Calculated properties

amorphous InGaZnO₄ quenched at 270 K/ps, O atom (bonded to 3 In and 1 Zn; 2.80 Å from the defect) at interstitial H (charge -1; as H on metal; nearest metals In at 1.8 Å, Zn at 2.0 Å, Zn at 2.5 Å, Ga at 3.2 Å and Zn at 3.2 Å); LAK on r2SCAN geometries (remark: such values missed their lab check; a learned potential made the glass; usually not the lowest form at this charge; includes a lasting rearrangement of the glass); nuclear quadrupole coupling constant C_Q of ¹⁷O: -1.54 MHz
ZB indium monophosphide, substitutional hafnium impurity at the indium site, charge state +1, free-carrier scattering neglected; PBEsol (partly with r2SCAN force constants) + T-matrix and Boltzmann transport (remark: the same calculation in r2SCAN missed its lab check on dopants that give free carriers; the defect's scattering is probably a little low); defect concentration for a 10% reduction in lattice thermal conductivity at 300 K: 4.7e+18 cm^-3; defect concentration for a 50% reduction in lattice thermal conductivity at 300 K: 7.6e+19 cm^-3